Calculated properties

At the HSE06 hybrid DFT level, C on Si's site next to S on O's site in alpha-quartz SiO2 [P3221] (in its lowest form at each charge) (remark: not checked against measurements) shows a hydrostatic strain-induced shift in formation energy for charge state q = 0 at ΔV/V = -1.5% of -37 meV, a hydrostatic strain-induced shift in formation energy for charge state q = 0 at ΔV/V = +1.5% of 43 meV, a ΔE_form (-2% biaxial strain, (001) plane, q = 0) of -66 meV, a ΔE_form (+2% biaxial strain, (001) plane, q = 0) of 101 meV, a change in defect formation energy at -1% strain under uniaxial stress along [100] for charge state 0, most favorable orientation of -65 meV and a change in defect formation energy at +1% strain under uniaxial stress along [100] for charge state 0, most favorable orientation of -4 meV.
At the HSE06 hybrid DFT level, Hf on Y's site next to N on O's site in cubic Y2O3 [Ia-3] (in its lowest form at each charge) (remark: the supercell may bias an open shell's anisotropy; not checked against measurements) shows a change in charged-state formation energy at EF = VBM, q = +1, hydrostatic ΔV/V = -1.5% of -70 meV, a change in charged-state formation energy at EF = VBM, q = +1, hydrostatic ΔV/V = +1.5% of 68 meV, a ΔEf at -2% biaxial strain in the (001) plane, lowest-energy defect orientation, q = +1, EF = E_VBM of -87 meV, a ΔEf at +2% biaxial strain in the (001) plane, lowest-energy defect orientation, q = +1, EF = E_VBM of 140 meV, a ΔE_form (-1% strain, uniaxial stress ∥ [110], q = +1, EF at VBM, most stable orientation) of -31 meV and a ΔE_form (+1% strain, uniaxial stress ∥ [110], q = +1, EF at VBM, most stable orientation) of 8 meV.
According to HSE06 hybrid DFT, a complex of a P-on-Si substitution and a vanadium-on-Si substitution in 4H-silicon carbide (lowest-energy structure taken separately for each charge) (remark: not checked against measurements) has a change in charged-state formation energy at EF = VBM, q = +1, hydrostatic ΔV/V = -1.5% of 22 meV, a change in charged-state formation energy at EF = VBM, q = +1, hydrostatic ΔV/V = +1.5% of -22 meV, a change in defect formation energy at -2% biaxial strain in the (001) plane for charge state +1, with the Fermi level at the VBM of 185 meV, a change in defect formation energy at +2% biaxial strain in the (001) plane for charge state +1, with the Fermi level at the VBM of -44 meV, a ΔE_form (-1% strain, uniaxial stress ∥ [100], q = +1, EF at VBM, most stable orientation) of 74 meV and a ΔE_form (+1% strain, uniaxial stress ∥ [100], q = +1, EF at VBM, most stable orientation) of -14 meV.
At the HSE06 hybrid DFT level, a complex of a C-on-O substitution and a Sr-on-Zr substitution (C_O–Sr_Zr) in m-zirconia (lowest-energy structure taken separately for each charge) (remark: the supercell may bias an open shell's anisotropy; not checked against measurements) shows a change in charged-state formation energy at EF = VBM, q = -1, hydrostatic ΔV/V = -1.5% of 311 meV, a change in charged-state formation energy at EF = VBM, q = -1, hydrostatic ΔV/V = +1.5% of -296 meV, a change in defect formation energy at -2% biaxial strain in the (001) plane for charge state -1, with the Fermi level at the VBM of 796 meV, a change in defect formation energy at +2% biaxial strain in the (001) plane for charge state -1, with the Fermi level at the VBM of -780 meV, a change in defect formation energy at -1% strain under uniaxial stress along [100], charge state -1, Fermi level at the VBM of 180 meV and a change in defect formation energy at +1% strain under uniaxial stress along [100], charge state -1, Fermi level at the VBM of -188 meV.
At the HSE06 hybrid DFT level, a Ti-on-B substitution (Ti_B) in cubic boron nitride (lowest-energy structure taken separately for each charge) (remark: not checked against measurements) shows a change in charged-state formation energy at EF = VBM, q = -1, hydrostatic ΔV/V = -1.5% of 508 meV, a change in charged-state formation energy at EF = VBM, q = -1, hydrostatic ΔV/V = +1.5% of -498 meV, a change in defect formation energy at -2% biaxial strain in the (001) plane for charge state -1, with the Fermi level at the VBM of 927 meV, a change in defect formation energy at +2% biaxial strain in the (001) plane for charge state -1, with the Fermi level at the VBM of -1236 meV, a change in defect formation energy at -1% strain under uniaxial stress along [110], charge state -1, Fermi level at the VBM of 202 meV and a change in defect formation energy at +1% strain under uniaxial stress along [110], charge state -1, Fermi level at the VBM of -319 meV.
According to HSE06 hybrid DFT, a complex of a Sc-on-Mg substitution and a Ti-on-Mg substitution (Sc_Mg–Ti_Mg) in rocksalt magnesium oxide (lowest-energy structure taken separately for each charge) (remark: the pair may not be bound; the supercell may bias an open shell's anisotropy; not checked against measurements) has a change in charged-state formation energy at EF = VBM, q = +2, hydrostatic ΔV/V = -1.5% of 125 meV, a change in charged-state formation energy at EF = VBM, q = +2, hydrostatic ΔV/V = +1.5% of -118 meV, a ΔEf at -2% biaxial strain in the (001) plane, lowest-energy defect orientation, q = +2, EF = E_VBM of 328 meV, a ΔEf at +2% biaxial strain in the (001) plane, lowest-energy defect orientation, q = +2, EF = E_VBM of -184 meV, a ΔE_form (-1% strain, uniaxial stress ∥ [110], q = +2, EF at VBM, most stable orientation) of 114 meV and a ΔE_form (+1% strain, uniaxial stress ∥ [110], q = +2, EF at VBM, most stable orientation) of 27 meV.
According to HSE06 hybrid DFT, a complex of substitutional Sb and a native Si interstitial (Sb_Si–Si_i) in diamond cubic silicon [Fd-3m, cubic] (lowest-energy structure taken separately for each charge) has a hydrostatic strain-induced shift in formation energy for charge state q = 0 at ΔV/V = -1.5% of 218 meV, a hydrostatic strain-induced shift in formation energy for charge state q = 0 at ΔV/V = +1.5% of -215 meV, a change in defect formation energy at -2% biaxial strain in the (001) plane, most favorable orientation, charge state 0 of -99 meV, a change in defect formation energy at +2% biaxial strain in the (001) plane, most favorable orientation, charge state 0 of -607 meV, a change in defect formation energy at -1% strain under uniaxial stress along [110] for charge state 0, most favorable orientation of -27 meV and a change in defect formation energy at +1% strain under uniaxial stress along [110] for charge state 0, most favorable orientation of -188 meV.
According to HSE06 hybrid DFT, a complex of an As antisite on the Ga site and a N-on-As substitution (As_Ga–N_As) in zincblende gallium arsenide (lowest-energy structure taken separately for each charge) has a hydrostatic strain-induced shift in formation energy for charge state q = 0 at ΔV/V = -1.5% of -126 meV, a hydrostatic strain-induced shift in formation energy for charge state q = 0 at ΔV/V = +1.5% of 119 meV, a change in defect formation energy at -2% biaxial strain in the (001) plane, most favorable orientation, charge state 0 of -219 meV, a change in defect formation energy at +2% biaxial strain in the (001) plane, most favorable orientation, charge state 0 of 162 meV, a change in defect formation energy at -1% strain under uniaxial stress along [110] for charge state 0, most favorable orientation of -113 meV and a change in defect formation energy at +1% strain under uniaxial stress along [110] for charge state 0, most favorable orientation of -23 meV.
At the HSE06 hybrid DFT level, Hf on In's site next to interstitial O in bixbyite In2O3 [Ia-3] (in its lowest form at each charge) (remark: not checked against measurements) shows a change in charged-state formation energy at EF = VBM, q = +1, hydrostatic ΔV/V = -1.5% of 109 meV, a change in charged-state formation energy at EF = VBM, q = +1, hydrostatic ΔV/V = +1.5% of -103 meV, a ΔEf at -2% biaxial strain in the (001) plane, lowest-energy defect orientation, q = +1, EF = E_VBM of 131 meV, a ΔEf at +2% biaxial strain in the (001) plane, lowest-energy defect orientation, q = +1, EF = E_VBM of -141 meV, a ΔE_form (-1% strain, uniaxial stress ∥ [110], q = +1, EF at VBM, most stable orientation) of 11 meV and a ΔE_form (+1% strain, uniaxial stress ∥ [110], q = +1, EF at VBM, most stable orientation) of -47 meV.
According to HSE06 hybrid DFT, Al on Hf's site next to W on Hf's site in HfZrO4 [Pc] (an ordered alloy, in its lowest form at each charge) (remark: the supercell may bias an open shell's anisotropy; not checked against measurements) has a hydrostatic strain-induced shift in formation energy for charge state q = 0 at ΔV/V = -1.5% of -154 meV, a hydrostatic strain-induced shift in formation energy for charge state q = 0 at ΔV/V = +1.5% of 129 meV, a ΔE_form (-2% biaxial strain, (001) plane, q = 0) of -304 meV, a ΔE^f (q = 0, σ ∥ [100], ε = -1%) of -6 meV and a ΔE^f (q = 0, σ ∥ [100], ε = +1%) of -18 meV.
At the HSE06 hybrid DFT level, an As-on-Se substitution (As_Se) in zincblende zinc selenide [F-43m, cubic] (lowest-energy structure taken separately for each charge) (remark: not checked against measurements) shows a change in charged-state formation energy at EF = VBM, q = -1, hydrostatic ΔV/V = -1.5% of 3 meV, a change in charged-state formation energy at EF = VBM, q = -1, hydrostatic ΔV/V = +1.5% of -4 meV, a ΔEf at -2% biaxial strain in the (001) plane, lowest-energy defect orientation, q = -1, EF = E_VBM of -56 meV, a ΔEf at +2% biaxial strain in the (001) plane, lowest-energy defect orientation, q = -1, EF = E_VBM of -103 meV, a ΔE_form (-1% strain, uniaxial stress ∥ [110], q = -1, EF at VBM, most stable orientation) of -44 meV and a ΔE_form (+1% strain, uniaxial stress ∥ [110], q = -1, EF at VBM, most stable orientation) of -26 meV.
At the HSE06 hybrid DFT level, a complex of a Sc-on-Ga substitution and a Ga vacancy (Sc_Ga–V_Ga) in wurtzite gallium nitride [P6_3mc, hexagonal] (lowest-energy structure taken separately for each charge) (remark: not checked against measurements) shows a change in charged-state formation energy at EF = VBM, q = -2, hydrostatic ΔV/V = -1.5% of 160 meV, a change in charged-state formation energy at EF = VBM, q = -2, hydrostatic ΔV/V = +1.5% of -175 meV, a change in defect formation energy at -2% biaxial strain in the (001) plane for charge state -2, with the Fermi level at the VBM of 276 meV, a change in defect formation energy at +2% biaxial strain in the (001) plane for charge state -2, with the Fermi level at the VBM of -736 meV, a ΔE_form (-1% strain, uniaxial stress ∥ [100], q = -2, EF at VBM, most stable orientation) of -29 meV and a ΔE_form (+1% strain, uniaxial stress ∥ [100], q = -2, EF at VBM, most stable orientation) of -158 meV.
According to HSE06 hybrid DFT, a complex of a C-on-O substitution and a Ge-on-Ga substitution (C_O–Ge_Ga) in beta-gallium oxide [C2/m, monoclinic] (lowest-energy structure taken separately for each charge) (remark: not checked against measurements) has a change in charged-state formation energy at EF = VBM, q = +1, hydrostatic ΔV/V = -1.5% of 68 meV, a change in charged-state formation energy at EF = VBM, q = +1, hydrostatic ΔV/V = +1.5% of -67 meV, a change in defect formation energy at -2% biaxial strain in the (001) plane for charge state +1, with the Fermi level at the VBM of 475 meV, a change in defect formation energy at +2% biaxial strain in the (001) plane for charge state +1, with the Fermi level at the VBM of -351 meV, a change in defect formation energy at -1% strain under uniaxial stress along [100], charge state +1, Fermi level at the VBM of 98 meV and a change in defect formation energy at +1% strain under uniaxial stress along [100], charge state +1, Fermi level at the VBM of -93 meV.
At the HSE06 hybrid DFT level, Y on La's site next to a vacancy of O in hexagonal La2O3 [P-3m1] (in its lowest form at each charge) (remark: not checked against measurements) shows a hydrostatic strain-induced shift in formation energy for charge state q = 0 at ΔV/V = -1.5% of 0 meV, a hydrostatic strain-induced shift in formation energy for charge state q = 0 at ΔV/V = +1.5% of -11 meV, a ΔE_form (-2% biaxial strain, (001) plane, q = 0) of -55 meV, a ΔE_form (+2% biaxial strain, (001) plane, q = 0) of 26 meV, a change in defect formation energy at -1% strain under uniaxial stress along [100] for charge state 0, most favorable orientation of -9 meV and a change in defect formation energy at +1% strain under uniaxial stress along [100] for charge state 0, most favorable orientation of 1 meV.
According to HSE06 hybrid DFT, a complex of a N-on-O substitution and a S-on-O substitution (N_O–S_O) in monoclinic hafnium oxide (lowest-energy structure taken separately for each charge) (remark: not checked against measurements) has a change in charged-state formation energy at EF = VBM, q = -1, hydrostatic ΔV/V = -1.5% of 126 meV, a change in charged-state formation energy at EF = VBM, q = -1, hydrostatic ΔV/V = +1.5% of -128 meV, a change in defect formation energy at -2% biaxial strain in the (001) plane for charge state -1, with the Fermi level at the VBM of 749 meV, a change in defect formation energy at +2% biaxial strain in the (001) plane for charge state -1, with the Fermi level at the VBM of -628 meV, a change in defect formation energy at -1% strain under uniaxial stress along [100], charge state -1, Fermi level at the VBM of 65 meV and a change in defect formation energy at +1% strain under uniaxial stress along [100], charge state -1, Fermi level at the VBM of -69 meV.
According to HSE06 hybrid DFT, a complex of a S-on-N substitution and a N vacancy (S_N–V_N) in wurtzite aluminum nitride [P6_3mc, hexagonal] (lowest-energy structure taken separately for each charge) (remark: not checked against measurements) has a change in charged-state formation energy at EF = VBM, q = -1, hydrostatic ΔV/V = -1.5% of 283 meV, a change in charged-state formation energy at EF = VBM, q = -1, hydrostatic ΔV/V = +1.5% of -288 meV, a change in defect formation energy at -2% biaxial strain in the (001) plane for charge state -1, with the Fermi level at the VBM of 551 meV, a change in defect formation energy at +2% biaxial strain in the (001) plane for charge state -1, with the Fermi level at the VBM of -706 meV, a ΔE_form (-1% strain, uniaxial stress ∥ [100], q = -1, EF at VBM, most stable orientation) of 60 meV and a ΔE_form (+1% strain, uniaxial stress ∥ [100], q = -1, EF at VBM, most stable orientation) of -176 meV.
According to HSE06 hybrid DFT, a Tc-on-Al substitution (Tc_Al) in sapphire (alumina) (lowest-energy structure taken separately for each charge) (remark: the supercell may bias an open shell's anisotropy; not checked against measurements) has a change in charged-state formation energy at EF = VBM, q = -1, hydrostatic ΔV/V = -1.5% of 230 meV, a change in charged-state formation energy at EF = VBM, q = -1, hydrostatic ΔV/V = +1.5% of -223 meV, a change in defect formation energy at -2% biaxial strain in the (001) plane for charge state -1, with the Fermi level at the VBM of 379 meV, a change in defect formation energy at +2% biaxial strain in the (001) plane for charge state -1, with the Fermi level at the VBM of -626 meV, a ΔE_form (-1% strain, uniaxial stress ∥ [100], q = -1, EF at VBM, most stable orientation) of 66 meV and a ΔE_form (+1% strain, uniaxial stress ∥ [100], q = -1, EF at VBM, most stable orientation) of -111 meV.
According to HSE06 hybrid DFT, a complex of a P-on-Te substitution and a H interstitial (P_Te–H_i) in zincblende cadmium telluride [F-43m, cubic] (lowest-energy structure taken separately for each charge) (remark: not checked against measurements) has a hydrostatic strain-induced shift in formation energy for charge state q = 0 at ΔV/V = -1.5% of -13 meV, a hydrostatic strain-induced shift in formation energy for charge state q = 0 at ΔV/V = +1.5% of 10 meV, a change in defect formation energy at -2% biaxial strain in the (001) plane, most favorable orientation, charge state 0 of -18 meV, a change in defect formation energy at +2% biaxial strain in the (001) plane, most favorable orientation, charge state 0 of 4 meV, a change in defect formation energy at -1% strain under uniaxial stress along [110] for charge state 0, most favorable orientation of -8 meV and a change in defect formation energy at +1% strain under uniaxial stress along [110] for charge state 0, most favorable orientation of -5 meV.
At the HSE06 hybrid DFT level, a complex of a B-on-Si substitution and a Si antisite on the Hf site (B_Si–Si_Hf) in hafnon (hafnium silicate) (lowest-energy structure taken separately for each charge) (remark: not checked against measurements) shows a change in charged-state formation energy at EF = VBM, q = -1, hydrostatic ΔV/V = -1.5% of -334 meV, a change in charged-state formation energy at EF = VBM, q = -1, hydrostatic ΔV/V = +1.5% of 278 meV, a change in defect formation energy at -2% biaxial strain in the (001) plane for charge state -1, with the Fermi level at the VBM of -980 meV, a change in defect formation energy at +2% biaxial strain in the (001) plane for charge state -1, with the Fermi level at the VBM of 616 meV, a ΔE_form (-1% strain, uniaxial stress ∥ [100], q = -1, EF at VBM, most stable orientation) of -260 meV and a ΔE_form (+1% strain, uniaxial stress ∥ [100], q = -1, EF at VBM, most stable orientation) of 101 meV.
According to HSE06 hybrid DFT, a Bi-on-B substitution (Bi_B) in cubic boron arsenide (lowest-energy structure taken separately for each charge) (remark: not checked against measurements) has a change in charged-state formation energy at EF = VBM, q = +2, hydrostatic ΔV/V = -1.5% of 393 meV, a change in charged-state formation energy at EF = VBM, q = +2, hydrostatic ΔV/V = +1.5% of -381 meV, a ΔEf at -2% biaxial strain in the (001) plane, lowest-energy defect orientation, q = +2, EF = E_VBM of 1017 meV, a ΔEf at +2% biaxial strain in the (001) plane, lowest-energy defect orientation, q = +2, EF = E_VBM of -386 meV, a ΔE_form (-1% strain, uniaxial stress ∥ [110], q = +2, EF at VBM, most stable orientation) of 334 meV and a ΔE_form (+1% strain, uniaxial stress ∥ [110], q = +2, EF at VBM, most stable orientation) of -97 meV.
At the RPBE level, Be on Co's site in Co [Fm-3m] (remark: this method missed its lab check) shows a ΔE^f (hydrostatic, ΔV/V0 = -1.5%) of -55 meV, a ΔE^f (hydrostatic, ΔV/V0 = +1.5%) of 51 meV, a strain-induced change in formation energy, (111) biaxial strain of -2% of -124 meV, a strain-induced change in formation energy, (111) biaxial strain of +2% of 86 meV, a ΔEf at -1% strain under uniaxial stress along [100] of -12 meV and a ΔEf at +1% strain under uniaxial stress along [100] of 7 meV.
According to HSE06 hybrid DFT, a complex of an Ag-on-Zn substitution and an Al-on-Zn substitution (Ag_Zn–Al_Zn) in zincblende zinc sulfide [F-43m, cubic] (lowest-energy structure taken separately for each charge) (remark: not checked against measurements) has a change in charged-state formation energy at EF = VBM, q = +1, hydrostatic ΔV/V = -1.5% of 59 meV, a change in charged-state formation energy at EF = VBM, q = +1, hydrostatic ΔV/V = +1.5% of -57 meV, a ΔEf at -2% biaxial strain in the (001) plane, lowest-energy defect orientation, q = +1, EF = E_VBM of 59 meV, a ΔEf at +2% biaxial strain in the (001) plane, lowest-energy defect orientation, q = +1, EF = E_VBM of -62 meV, a ΔE_form (-1% strain, uniaxial stress ∥ [110], q = +1, EF at VBM, most stable orientation) of 26 meV and a ΔE_form (+1% strain, uniaxial stress ∥ [110], q = +1, EF at VBM, most stable orientation) of -20 meV.
At the HSE06 hybrid DFT level, a complex of a Se-on-P substitution and an In vacancy (Se_P–V_In) in zincblende indium phosphide [F-43m, cubic] (lowest-energy structure taken separately for each charge) shows a change in charged-state formation energy at EF = VBM, q = -1, hydrostatic ΔV/V = -1.5% of -75 meV, a change in charged-state formation energy at EF = VBM, q = -1, hydrostatic ΔV/V = +1.5% of 50 meV, a ΔEf at -2% biaxial strain in the (001) plane, lowest-energy defect orientation, q = -1, EF = E_VBM of -221 meV, a ΔEf at +2% biaxial strain in the (001) plane, lowest-energy defect orientation, q = -1, EF = E_VBM of -108 meV, a ΔE_form (-1% strain, uniaxial stress ∥ [110], q = -1, EF at VBM, most stable orientation) of -94 meV and a ΔE_form (+1% strain, uniaxial stress ∥ [110], q = -1, EF at VBM, most stable orientation) of -30 meV.
According to HSE06 hybrid DFT, a complex of an Al-on-Si substitution and a H interstitial (Al_Si–H_i) in sinoite (disilicon dinitride oxide) (lowest-energy structure taken separately for each charge) (remark: the supercell may bias an open shell's anisotropy; not checked against measurements) has a change in charged-state formation energy at EF = VBM, q = +1, hydrostatic ΔV/V = -1.5% of 24 meV, a change in charged-state formation energy at EF = VBM, q = +1, hydrostatic ΔV/V = +1.5% of -47 meV, a change in defect formation energy at -2% biaxial strain in the (001) plane for charge state +1, with the Fermi level at the VBM of -37 meV, a change in defect formation energy at -1% strain under uniaxial stress along [100], charge state +1, Fermi level at the VBM of 7 meV and a change in defect formation energy at +1% strain under uniaxial stress along [100], charge state +1, Fermi level at the VBM of -18 meV.